Simulation summary

Al(CH3)3 adsorbed on the bare Ni(111) surface (coverage 1.20 per nm², intact) was studied in r2SCAN+rVV10 (remark: at best metastable, as a reacted form is lower in r2SCAN+rVV10), where its net Bader charge on the adsorbate equals 0.45 e, its work function change on adsorption equals -0.74 eV and its magnitude of the adsorbate's Hirshfeld spin moment equals 0.00 μB.

NH2 adsorbed on Al/Rh-terminated RhAl(110) was studied in rev-vdW-DF2, where its net Bader charge on the adsorbate equals -0.63 e, its work function change on adsorption (one adsorbate per 1.01 nm²) equals -0.42 eV and its highest harmonic wavenumber of the adsorbate equals 3442 cm-1.

CH3CH2CH2CH2 adsorbed on Ru/Si-terminated CsCl-type RuSi(110) was studied in rev-vdW-DF2, where its net Bader charge on the adsorbate equals -0.18 e, its work function change on adsorption (one adsorbate per 0.97 nm²) equals -0.50 eV and its highest harmonic wavenumber of the adsorbate equals 3007 cm-1.

the CH$_3$/β-Si$_3$N$_4$(0001) adsorption system with site densities of 6.0 per nm² for NH$_2$ and 6.0 per nm² for NH (coverage 0.67 per nm², intact) was studied in r2SCAN+rVV10, where its net Bader charge on the adsorbate equals -0.01 e, its vacuum level shift on adsorption equals 0.04 eV and its magnitude of the adsorbate's Hirshfeld spin moment equals 0.96 μB.

enol Hacac on the unpassivated titanium (0001) surface (coverage 0.84 per nm², intact) was studied in r2SCAN+rVV10 (remark: the slab's magnetism is unchecked; the slab's magnetism is probably much exaggerated; at best metastable, as a reacted form is lower in r2SCAN+rVV10; some Bader basins are ill defined), where its net Bader charge on the adsorbate equals -2.44 e.

Within r2SCAN+rVV10, NO$_2$/hydroxylated α-Al$_2$O$_3$(0001), bridging OH density 15.3 nm⁻² (coverage 0.73 per nm², intact) is found to have a net Bader charge on the adsorbate of -0.08 e, a vacuum level shift on adsorption of 0.17 eV and a magnitude of the adsorbate's Hirshfeld spin moment of 0.94 μB.

Within rev-vdW-DF2, Ru(cyclo[C(CHCH3)CHCHCHCH])(EtCp) adsorbed on Ru(10-11) is found to have a net Bader charge on the adsorbate of -0.77 e, a work function change on adsorption (one adsorbate per 1.59 nm²) of -1.16 eV and a highest harmonic wavenumber of the adsorbate of 3094 cm-1.

Within rev-vdW-DF2, the Ir(cyclo[CCHCHCHCH])(CH$_2$CHCHCH$_2$) surface species on (211)-oriented iridium is found to have a net Bader charge on the adsorbate of -0.28 e, a work function change on adsorption (one adsorbate per 1.82 nm²) of -0.83 eV and a highest harmonic wavenumber of the adsorbate of 3106 cm-1.

Within r2SCAN+rVV10, HfCl$_4$ on unterminated 4H-SiC(11-20) (coverage 0.93 per nm², intact) is found to have a net Bader charge on the adsorbate of -0.30 e and a vacuum level shift on adsorption of -0.13 eV.

Within rev-vdW-DF2, Mo((CH3)3CN)2(N(CH3)2)2 adsorbed on Mo(110) precovered with 9.1 O per nm² (1.75 nm² cell) (remark: the layer rearranges into a higher form than its reference, and a lower one may exist) is found to have a net Bader charge on the adsorbate of -0.97 e, a work function change on adsorption of -1.24 eV and a highest harmonic wavenumber of the adsorbate of 3128 cm-1.

atomic N adsorbed on hydroxylated rutile SnO2(110), with 4.7 terminal OH and 4.7 bridging OH per nm² (coverage 0.78 per nm²) was studied in r2SCAN+rVV10 (remark: the gap nearly closes, so it's sensitive to the cell and method; a lower structure may have been missed; at best metastable, as a reacted form is lower in r2SCAN+rVV10; a bond of the surface opens), where its net Bader charge on the adsorbate equals -0.01 e, its vacuum level shift on adsorption equals -0.84 eV and its magnitude of the adsorbate's Hirshfeld spin moment equals 1.29 μB.

SiCl$_2$SiCl$_3$(ads) on the mixed Sc–Si termination of ScSi(010) (unit cell edges c < a < b) was studied in rev-vdW-DF2 (remark: a bond is so stretched that an adsorbate may be little more than its pieces), where its net Bader charge on the adsorbate equals -1.64 e, its work function change on adsorption (one adsorbate per 1.16 nm²) equals 1.09 eV and its highest harmonic wavenumber of the adsorbate equals 512 cm-1.

Within r2SCAN+rVV10, pyridine adsorbed on bare RuAl(110) (coverage 1.00 per nm², intact) is found to have a net Bader charge on the adsorbate of -1.15 e and a work function change on adsorption of -0.72 eV.

CF$_2$ adsorbed on the Cu (111) facet was studied in rev-vdW-DF2, where its net Bader charge on the adsorbate equals -0.37 e, its work function change on adsorption (one adsorbate per 0.9 nm²) equals 0.13 eV and its highest harmonic wavenumber of the adsorbate equals 1015 cm-1.

W(CO)$_6$ adsorbate on the clean (0001) surface of cobalt (coverage 1.19 per nm², intact) was studied in r2SCAN+rVV10 (remark: at best metastable, as a reacted form is lower in r2SCAN+rVV10), where its net Bader charge on the adsorbate equals -1.21 e, its work function change on adsorption equals 0.28 eV and its magnitude of the adsorbate's Hirshfeld spin moment equals 0.41 μB.

SiH3(NMe2) adsorbed on Ge(100)-(2×1), with one Cl on each dimer atom (coverage 0.78 per nm², intact) was studied in r2SCAN+rVV10 (remark: at best metastable, as a reacted form is lower in r2SCAN+rVV10), where its net Bader charge on the adsorbate equals 0.06 e and its vacuum level shift on adsorption equals -0.20 eV.

Mo(CO)4 on the Si-terminated (110) surface of Mo3Si was studied in rev-vdW-DF2 (remark: some starts fell apart, so it may be short-lived), where its net Bader charge on the adsorbate equals -0.19 e, its work function change on adsorption (one adsorbate per 1.35 nm²) equals 0.48 eV and its highest harmonic wavenumber of the adsorbate equals 2004 cm-1.

Within rev-vdW-DF2, CH$_3$N(CH$_3$)CH$_2$C(CH$_3$)O* on Ni/Si-terminated NiSi(111) precovered with 10.4 O*/nm² (1.16 nm² cell) (remark: the surface itself rearranges; the layer rearranges into a lower form than its reference; the layer has a lower arrangement that the search missed; the search may have missed a lower arrangement of the layer; may include a further rebuilding of the surface) is found to have a net Bader charge on the adsorbate of -1.30 e, a work function change on adsorption of -1.32 eV and a highest harmonic wavenumber of the adsorbate of 3102 cm-1.

MeCp adsorbed on Pt(111) was studied in rev-vdW-DF2, where its net Bader charge on the adsorbate equals 0.19 e, its work function change on adsorption (one adsorbate per 1.29 nm²) equals -1.15 eV and its highest harmonic wavenumber of the adsorbate equals 3096 cm-1.

Within r2SCAN+rVV10, adsorbed SiHCl$_3$ on the hydroxylated (-111) surface of monoclinic ZrO$_2$, with 4.5 bridging OH groups per nm² (coverage 0.75 per nm², intact) (remark: at best metastable, as a reacted form is lower in r2SCAN+rVV10; a bond of the surface opens) is found to have a net Bader charge on the adsorbate of 0.09 e and a vacuum level shift on adsorption of 1.01 eV.

(CH$_3$)$_3$CN on tetragonal MoSi$_2$(112) with Si termination was studied in rev-vdW-DF2, where its net Bader charge on the adsorbate equals -1.42 e, its work function change on adsorption (one adsorbate per 1.24 nm²) equals -0.52 eV and its highest harmonic wavenumber of the adsorbate equals 3016 cm-1.

Within rev-vdW-DF2, CH$_3$CH(CH$_3$)NC(CH$_3$)NC(CH$_2$)CH$_3$ adsorbed on Ni-terminated δ-Ni$_2$Si(100) (axes b < a < c) is found to have a net Bader charge on the adsorbate of -0.77 e, a work function change on adsorption (one adsorbate per 1.57 nm²) of -1.00 eV and a highest harmonic wavenumber of the adsorbate of 3080 cm-1.

Within rev-vdW-DF2, C$_2$H$_2$ on CO/Rh(111) at a precoverage of 6.0 CO/nm² (1.01 nm² cell) is found to have a net Bader charge on the adsorbate of -0.13 e, a work function change on adsorption of -0.32 eV and a highest harmonic wavenumber of the adsorbate of 3044 cm-1.

Within r2SCAN+rVV10, HNMe2 adsorbed on amorphous SiO2 with 4.1 F per nm² (coverage 0.69 per nm², intact) (remark: one small patch, and a learned potential made the glass; the surface is metastable, as it has a lower form) is found to have a net Bader charge on the adsorbate of 0.08 e and a vacuum level shift on adsorption of -0.97 eV.

Within rev-vdW-DF2, Ti(cyclo[CCHCHCHCHCH])(C6H6) adsorbed on N/Ti-terminated TiN(100) is found to have a net Bader charge on the adsorbate of -0.13 e, a work function change on adsorption (one adsorbate per 1.34 nm²) of 0.09 eV and a highest harmonic wavenumber of the adsorbate of 3117 cm-1.

Within rev-vdW-DF2, CHCHCCHC* on Si-terminated TiSi$_2$(021) (C49 phase, cell with a < c < b) is found to have a net Bader charge on the adsorbate of -2.93 e, a work function change on adsorption (one adsorbate per 1.36 nm²) of -0.36 eV and a highest harmonic wavenumber of the adsorbate of 3013 cm-1.

Within r2SCAN+rVV10, 3-hexyne adsorbed on hydroxylated monoclinic HfO2(-111), with 2.3 terminal OH and 2.3 bridging OH per nm² (coverage 0.76 per nm², intact) is found to have a net Bader charge on the adsorbate of 0.03 e and a vacuum level shift on adsorption of -0.36 eV.

SiMe4 adsorbed on Si(100)-(2×1), with one H on each dimer atom (coverage 0.85 per nm², intact) was studied in r2SCAN+rVV10, where its net Bader charge on the adsorbate equals -0.01 e and its vacuum level shift on adsorption equals -0.05 eV.

Within r2SCAN+rVV10, SiCl$_4$ on the hydroxylated (111) surface of cubic bixbyite Y$_2$O$_3$, 3.1 bridging OH nm⁻² (coverage 0.52 per nm², intact) (remark: at best metastable, as a reacted form is lower in r2SCAN+rVV10) is found to have a net Bader charge on the adsorbate of -0.06 e and a vacuum level shift on adsorption of 1.04 eV.

acetylacetone (enol) adsorbed on bare Si0.5Ge0.5(100), with buckled dimers (p(2×2)) (coverage 0.82 per nm², intact) was studied in r2SCAN+rVV10 (remark: one random arrangement of the alloy), where its net Bader charge on the adsorbate equals -1.05 e and its vacuum level shift on adsorption equals -0.41 eV.

Within rev-vdW-DF2, Ti(N(CH3)2) adsorbed on Al-terminated γ-TiAl(110) is found to have a net Bader charge on the adsorbate of -0.01 e, a work function change on adsorption (one adsorbate per 1.37 nm²) of -0.61 eV and a highest harmonic wavenumber of the adsorbate of 2992 cm-1.

CCCHCO adsorbed on the W (110) facet was studied in rev-vdW-DF2, where its net Bader charge on the adsorbate equals -2.34 e, its work function change on adsorption (one adsorbate per 1.14 nm²) equals 0.03 eV and its highest harmonic wavenumber of the adsorbate equals 3038 cm-1.